At the PBEsol level, rutile RuO2(001) surface (7.7-Å-thick slab) shows an electronic density of states near the Fermi level (within about 0.2 eV) of 0.501 states/eV per atom. Experimentally, bulk SnO2 (rutile, P42/mnm) has a band gap of 3.5 eV. According to HSE06@PBE, the (100) surface of rutile SnO2 in P42/mnm (9.5 Å film) has a calculated direct band gap of 3.175 eV. Experimentally, CdI2 (P63mc) has a = 4.24, c = 13.67 Å (Cd(OH)Cl type (C27)). According to PBE+D3(BJ), 4H-CdI2 in P63mc has a lattice parameter a of 4.245 Å and a lattice constant c of 13.62 Å. At the optB88-vdW level, Mn3FeTe4 in P-3m1 shows a net magnetic moment μ of 1.53 μ_B/atom.